First-principles data

WC gives FeRh2Al3 (P4/mmm) (+3.6% shear strain between [100] and [001]) a N(E) within ~0.2 eV of E_F of 0.523 states/eV per atom.